DFT results

| Compound | Symmetry | System | Functional | Remark | Result |
|---|---|---|---|---|---|
| SiCl4 on Ru(0001) | - | - | detailed balance with unit sticking on r2SCAN+rVV10//rev-vdW-DF2 | the same calculation in rev-vdW-DF2 missed its lab check on binding energies | log10 of the desorption rate constant in s⁻¹ at 200 °C 7.4; log10 of the desorption rate constant in s⁻¹ at 300 °C 8.7; log10 of the desorption rate constant in s⁻¹ at 400 °C 9.7 |
| titanium adatom defect on an unsupported β-phase antimonene monolayer | - | - | r2SCAN+rVV10 | such values missed their lab check | (+1/0) donor level above the valence band 0.32 eV; (+1/0) donor level below the conduction band 1.19 eV; position of the +1/0 defect transition level relative to E_vac -4.75 eV; (0/-1) acceptor level above the valence band 1.17 eV; (0/-1) acceptor level below the conduction band 0.33 eV; position of the 0/-1 defect transition level relative to E_vac -3.90 eV |
| HfZrO4 | Pc | vacancy of Zr next to interstitial H, polar orthorhombic phase, Hf and Zr in alternate (001) planes, charge -1, atom: O with 1 H at 0.98 Å and 2 Hf at 2.09 to 2.15 Å, 1.0 Å from the defect | PBEsol ΔSCF on r2SCAN geometries | such values missed their lab check | oxygen 1s core-electron binding energy minus its value at the same site in the defect-free lattice 1.22 eV; O 1s core-level shift with respect to the site-averaged pristine bulk value 0.99 eV |
| hydroxylated monoclinic HfO2(-111), with 2.3 terminal OH and 2.3 bridging OH per nm² | - | reaction O-Hf(NMe2)3* → O-Hf(NMe2)(NMeCH2)* + HNMe2 (hydrogen transfer between ligands; following O-H* + Hf(NMe2)4 → O-Hf(NMe2)3* + HNMe2; the grafted Hf is bonded to two O of the surface), 1.31 nm² cell | r2SCAN+rVV10 | not checked against measurements | ΔE_rxn (separated products) 2.35 eV; reaction energy with products still adsorbed 1.07 eV; product desorption energy 1.28 eV |
| a-InGaZnO4 (cooling rate 3 K/ps) | - | O atom (bonded to 1 In, 1 Ga and 1 Zn; 3.73 Å from the defect) at interstitial H (charge -1; as H on metal; nearest metals Zn at 1.6 Å, Ga at 2.0 Å, Zn at 2.2 Å, Zn at 2.8 Å and Ga at 2.9 Å) | LAK on r2SCAN geometries | such values missed their lab check; a learned potential made the glass; usually not the lowest form at this charge | C_Q(¹⁷O) 4.18 MHz |
| hydroxylated α-cristobalite SiO2(101) (single silanols, 4.9 OH/nm²) | - | band of the torsion of OH bonded to Si (2 modes per cell) at the reacting site after the step O-H* + Hf(OMe)4 → O-Hf(OMe)3* + MeOH, 1.6 nm² surface cell | r2SCAN+rVV10 | such values missed their lab check in r2SCAN+rVV10; the product may have lower forms | ν̃_harm of the band's lowest-wavenumber component 778 cm⁻¹; ν̃_harm of the band's highest-wavenumber component 794 cm⁻¹ |
| pristine Rh(111) | - | Cl atom (bonded to 3 Rh of the surface; one of 2 alike) of reacted Si2Cl6 (split into 2 × Cl2Si (on Rh) and 2 × Cl (on Rh)), areal coverage of 1.01 per square nanometer | r2SCAN ΔSCF on r2SCAN+rVV10 geometries | not checked against measurements; other products may be lower | chemical shift of the chlorine 2p3/2 binding energy relative to chlorine bonded to silicon in Si2Cl6 vapour, corrected by adding the work function of the adsorbate-free surface -2.85 eV; Cl 2p3/2 BE shift, initial-state part (adsorbate-free surface WF added, reference: Cl bonded to Si in gas-phase Si2Cl6) 0.52 eV; final-state term of ΔBE(Cl 2p3/2) vs. Cl bonded to Si in gas-phase Si2Cl6, after adding the work function Φ of the adsorbate-free surface -3.37 eV |
| isolated Ni⁰–In⁰ atom pair | - | ΔE = E_pair − ΣE_atom, lowest electronic state identified | scalar-relativistic MP2 | not checked against measurements; far from CCSD(T), as second order isn't enough | interaction energy ΔE_int at 1.5 Å 12.54 eV; interaction energy ΔE_int at 1.6 Å 6.398 eV; interaction energy ΔE_int at 1.8 Å -0.075 eV; interaction energy ΔE_int at 2 Å -2.564 eV |
| HCl + Y(OH)2(OYF2(H2O))(H2O) → YF2Cl(H2O) + Y(OH)3(H2O) in aqueous solution | - | 1 M undissociated species in pure water, implicit solvent only | PBE0-D3(BJ)/SMD//B3LYP-D4 | checked against only a few measurements | Gibbs free energy of reaction at 25 °C -33.0 kJ mol⁻¹ |
| otherwise hydrogen-covered silicon (001)-(2×1) surface | - | reaction SiCl3* + H* → SiCl2* + HCl(g) (elimination from an adsorbed fragment; the group's Cl leaves with the other site's H) at neighbouring atoms of two dimers in one row (Si-SiCl3 and Si-H), 2.36 nm² supercell | r2SCAN+rVV10 | not checked against measurements; a lower path may exist; the path's product lies well above the lowest | reverse activation energy from the adsorbed products 0.07 eV; Ea,overall incl. desorption (largest energy increase from any state to a later one) 3.47 eV |
| Al on Ti's site in a stack of monoclinic HfO2(001) between Ti3AlC(001) electrodes | - | in the electrode's outer plane at interface 1, at a site bonded to 4 Al + 1 C + 1 O, 7.5×10¹³ per cm² | r²SCAN | one site in one model; not checked against measurements | defect formation energy, Fermi level at that of the electrode, fcc Al and hcp Ti references 1.12 eV |
| sapphire (Al2O3) | - | C-N pair (CO–NO), charge state +3 | r²SCAN | - | Bader charge of one O atom 2.8 Å from the defect center -1.64 e; Bader charge of one Al atom 3.0 Å from the defect center 2.49 e; Bader charge of one O atom 3.0 Å from the defect center -1.68 e; Bader charge of one O atom 3.3 Å from the defect center -1.67 e; Bader charge of one Al atom 3.8 Å from the defect center 2.50 e; Bader charge of one O atom 3.8 Å from the defect center -1.67 e |
| MoS2 | - | recoiling S atom, 2H polytype, bonded to 3 Mo, 150-atom cell at 0 K, at r2SCAN+rVV10's lattice, kicked about 3° off [000-1], 128° from pointing at a bonded neighbour, on a line that passes 0.2 Å from the Mo atom 4.7 Å ahead | r2SCAN molecular dynamics | - | maximum PKA displacement at a recoil energy of 17.2 eV 2.91 Å; maximum PKA displacement at a recoil energy of 20.6 eV 3.02 Å; maximum PKA displacement at a recoil energy of 24.8 eV 3.12 Å |
| amorphous phase of In-Ga-Zn-O with 1:1:2 cation stoichiometry | - | O atom (bonded to 1 In, 1 Ga and 1 Zn; 2.66 Å from the defect) at interstitial H (charge -1; as H on metal; nearest metals Zn at 1.7 Å, Zn at 1.7 Å, Ga at 2.5 Å, Zn at 3.0 Å and Ga at 3.2 Å) | LAK on r2SCAN geometries | such values missed their lab check; a learned potential made the glass; usually not the lowest form at this charge | C_Q(¹⁷O) 4.84 MHz |
| ZrO2, polar orthorhombic phase (Pca21) | - | (011) film, εxx = εyy = -3% | r2SCAN+rVV10 | - | ⟨Z*⟩ of Zr 5.38 e; ⟨Z*⟩ of O -2.69 e |
| diamond (C) | - | B-vacancy complex (BC–VC), charge +1, atom: C with 3 C at 1.53 to 1.56 Å and 1 B at 1.54 Å, 1.5 Å from the defect | r2SCAN ΔSCF | such values missed their lab check | C 1s core-level shift relative to the perfect crystal -0.39 eV; initial-state C 1s binding-energy shift with respect to the pristine crystal -0.40 eV; final-state term of the C 1s CLS (referenced to the defect-free bulk) 0.01 eV |